rev-vdW-DF2 gives chd adsorbed on Ru(0001) precovered with 1.9 (MeCp) per nm² (1.59 nm² cell, chd: 1,3-cyclohexadiene) a shortest bond from adsorbate C to surface Ru of 2.17 Å, a shortest bond from adsorbate H to surface Ru of 1.93 Å, a longest C-C bond length within the adsorbate of 1.53 Å and a C-H bond length within the adsorbate of 1.15 Å.